First-principles data

Lu₂ScAlO₆ (space group C2/m), uniaxially strained by +1.5% along [010] by HSE06 → theoretical electronic band gap 5.5 eV
AgBGeSe₄ (space group I4̄) by vdW-DF2 → atomic volume 26 Å^3/atom
TaAs₂ (space group C2/m), sheared by +2.25% between the [010] and [001] axes by WC → strain energy 2.991 meV/atom, τ_shear 2.394 GPa
α-quartz GeO2 (space group P3121), +1.5% uniaxial strain along [1-100] by GLLB-SC → CBM effective mass 0.48 m_e
ordered Hf₀.₅Ti₀.₅Te₂ (space group P2/m) by v2-sregTM → electronic DOS in a window of about ±0.2 eV centered on the Fermi energy 0.333 states/eV per atom
CuGa₂PS₂ (space group I4̄m2), uniaxially strained by +3% along [001] by MACE-MPA-0 (machine-learned potential) → atomic volume 20 Å^3/atom
MgHCl (space group P6₃/mmc), under biaxial strain of +0.75% in the (112̄0) plane by r²SCAN → lattice strain Δd/d0 of the (112̄0) planes -0.833 %
Na₂Zn₂AsP (space group P4̄m2) by SevenNet-l3i5 (machine-learned potential) → formation energy -0.3 eV atom⁻¹
bcc Ar by PET-OMat-S (machine-learned potential) (remark: doubtful: it includes the strain energy of another functional's geometry) → total energy with respect to the face-centered cubic phase 4.27 meV/atom
B11 TiAg, +1.6% uniaxial deformation along [110], cell otherwise fixed by HSE06 → electronic DOS in a window of about ±0.2 eV centered on the Fermi energy 0.283 states/eV per atom, strain energy 2.069 meV/atom, uniaxial stress (tension positive) 2.403 GPa
Sr₂MoO₅ (space group I4mm) by AM05 → directional harmonic mean hole mass ⟨1/mh*⟩⁻¹ 3.356 m_e
C₁₂H₆Se₆ (space group C2/c), under an applied pressure of 2 GPa by r2SCAN+D3(BJ) → calculated density 3.255 g cm⁻³, mean nearest-neighbour distance 1.357 Å, shortest center-to-vertex distance in the Se coordination polyhedron 1.849 Å, maximum distance from Se to its first-shell neighbors 1.920 Å
Ag₂GeSTe₂ (space group Cmc2₁), uniaxially strained by +1.6% along [100] by LDA → theoretical electronic band gap 0.0 eV
PtAu₄Cu₃ (space group Pmmm) by HSE06 → theoretical electronic band gap 0.0 eV
CsBaHgBi (space group F4̄3m) by TM → CBM effective mass 0.17 m_e
Sc₃Ag₃Te₂Se₄ (space group C2/m), sheared by +2.25% between the [001] and [010] axes by r²SCAN → theoretical electronic band gap 0.7 eV
Cr₃Sn (space group Pm3̄n) by HSE06 → electronic DOS in a window of about ±0.2 eV centered on the Fermi energy 0.586 states/eV per atom, GH 95.08 GPa, isotropic Young's modulus in the Voigt–Reuss–Hill (VRH) scheme 250.8 GPa, c11 369.7 GPa, c12 160.9 GPa, c44 89.34 GPa
CsPb₂F₅ (space group I4/mmm) by LDA → c44 -1.06 GPa
BaPb₅ (space group P6/mmm) by HISS → theoretical electronic band gap 0.0 eV
W₂Sn₃S₆Se₄ (space group P3m1) by HSE06 → theoretical electronic band gap 0.0 eV
Ag₂SbGaTe₄ (space group Aem2) by PBEsol → configurational energy (Fmm2 ordering taken as zero) 30.55 meV/atom
tetragonal BiOBr (space group P4/nmm), -1.5% biaxial strain in the (001) plane by PBEsol+D3(BJ) → CBM effective mass 0.35 m_e
Cd₄Sb₂S (space group I4/mmm), in the Ca₄Sb₂S lattice by PBEsol → electronic DOS in a window of about ±0.2 eV centered on the Fermi energy 0.541 states/eV per atom
Ta₂Al₃ (space group Cmcm) by PBEsol → formation energy -0.2 eV atom⁻¹ [experimental value: Ta2Al3 (phase not stated): formation enthalpy = -94.6 kJ/mol (298 K, Knudsen effusion mass spectrometry)]
ilmenite-type NiTiO₃, under an applied pressure of 12 GPa by r²SCAN → relative change in volume ΔV/V0 -5.148 %
Ti₅MoCu₄ (space group P4/mmm) by r²SCAN → magnetization M 0.3 μB/atom
Hf₂Co₃NiSi₄ (space group C222) by HSE06 → formation energy -0.6 eV atom⁻¹
Li₄FeN₂ (space group Immm) by LDA (remark: doubtful) → formation energy -0.5 eV atom⁻¹
Ag₂SnSSe₂ (space group Cmc2₁) by r²SCAN → formation energy -0.3 eV atom⁻¹
Ba₂Sc₂Sn₂O (space group I4/mmm) by LDA → atomic volume 26 Å^3/atom
Ag₂SiO₃ (space group P2₁2₁2₁) by HSE06 → theoretical minimum vertical band gap 2.044 eV
AuZn5 (space group F-43m) by TPSS (remark: doubtful: it includes the strain energy of another functional's geometry) → relative energy vs. the Cmmm polymorph 63.76 meV/atom